{"formula": "MgZr2Al", "sg": "I4/mmm", "case": "neutral vacancy on the Mg sublattice (V_Mg), 32-atom supercell", "xc": "PBEsol", "density of states within about 0.4 eV of the Fermi level [states/eV per atom]": 0.891}
{"formula": "NaLa2TaO6", "sg": "R3", "case": "O-site S (S_O) (site 1 of 2), sublattice concentration 1/24", "xc": "SevenNet-0 (machine-learned potential)", "substitution energy [eV]": 3.24}